Calculated properties

compound, space group, functional, magnetic moment per atom [μB per atom]
barium diselenide (BaSe2), I4/mcm, r2SCAN+rVV10, 0.00
NaCl-type thorium monosulphide, -, r2SCAN+rVV10, 0.00